First-principles data

Compound; Symmetry; Theory; Result; experiment
niobium technetium oxide NbTcO6; R3; r²SCAN+rVV10; "theoretical density 4.65 g/cm3; formation energy with respect to competing phases 89 meV per atom; cohesive energy 5.79 eV atom⁻¹"; -
Bi4Si3O12; I-43d; r2SCAN; "theoretical density 6.74 g/cm3; formation energy with respect to competing phases -24 meV per atom; cohesive energy 5.19 eV atom⁻¹"; density 6.6 g/cm³ (eulytite, 298 K)
NaTe3; Cmcm; r²SCAN+rVV10; "theoretical density 5.17 g/cm3; formation energy with respect to competing phases 119 meV per atom; cohesive energy 2.51 eV atom⁻¹; Fermi-level density of states 0.40 per eV per atom"; -
Rb2Sn(OH)6 (rubidium hexahydroxostannate); R-3; r²SCAN+rVV10; "theoretical density 3.93 g/cm3; formation energy with respect to competing phases -29 meV per atom; cohesive energy 3.90 eV atom⁻¹"; -
KBF4 (potassium fluoroborate); I4_1/amd; r²SCAN+rVV10; "theoretical density 2.42 g/cm3; formation energy with respect to competing phases 41 meV per atom; cohesive energy 5.04 eV atom⁻¹"; KBF4 (orthorhombic, Pnma): density 2.505 g/cm³
thorium iridium beryllium silicide ThIr2BeSi; I4mm; r2SCAN; "theoretical density 13.15 g/cm3; formation energy with respect to competing phases 5 meV per atom; cohesive energy 6.70 eV atom⁻¹; Fermi-level density of states 0.49 per eV per atom"; -
KHBr2; P4/mbm; r²SCAN+rVV10; "theoretical density 3.05 g/cm3; formation energy with respect to competing phases 13 meV per atom; cohesive energy 2.69 eV atom⁻¹"; -
wolframite-type MgWO4; P2/c; r2SCAN; "theoretical density 6.89 g/cm3; formation energy with respect to competing phases -99 meV per atom; cohesive energy 6.16 eV atom⁻¹"; density 6.89 g/cm³
Cs2Na3C2N7; Cm; r2SCAN; "theoretical density 3.09 g/cm3; formation energy with respect to competing phases 43 meV per atom; cohesive energy 4.23 eV atom⁻¹"; -
Be7P2Se4; P6_3/mmc; r²SCAN+rVV10; "theoretical density 3.58 g/cm3; formation energy with respect to competing phases 56 meV per atom; cohesive energy 4.12 eV atom⁻¹"; -
TlGe2SbSe6; P1; r²SCAN+rVV10; "theoretical density 5.44 g/cm3; cohesive energy 3.25 eV atom⁻¹"; -
RbNbWO6; Imma; r2SCAN; "theoretical density 5.46 g/cm3; cohesive energy 6.18 eV atom⁻¹"; -
hafnium zirconium iridium hydride Hf2Zr3Ir3H; P6_3/mcm; r2SCAN; "theoretical density 12.86 g/cm3; formation energy with respect to competing phases 62 meV per atom; cohesive energy 6.73 eV atom⁻¹; Fermi-level density of states 0.83 per eV per atom"; -
sodium beryllium aluminum fluoride Na2Be3Al2F14; P1; r²SCAN+rVV10; "theoretical density 2.48 g/cm3; formation energy with respect to competing phases 63 meV per atom; cohesive energy 5.14 eV atom⁻¹"; -
calcium chromium nitride Ca3CrN3; P6_3/m; r²SCAN+rVV10; "theoretical density 3.16 g/cm3; formation energy with respect to competing phases 34 meV per atom; cohesive energy 4.64 eV atom⁻¹; Fermi-level density of states 0.29 per eV per atom"; -
LiAlMo2O8 (lithium aluminum molybdate); P-3m1; r2SCAN; "theoretical density 3.88 g/cm3; formation energy with respect to competing phases 40 meV per atom; cohesive energy 5.65 eV atom⁻¹"; LiAlMo2O8 (P-1): density 3.9 g/cm³ (single crystal)